Computed values

In2 La1 Y1 Zn2 (space group P-3m1) by PBEsol (remark: without LO-TO splitting) => highest phonon wavenumber at q = 0 (without LO–TO splitting) 191 cm^-1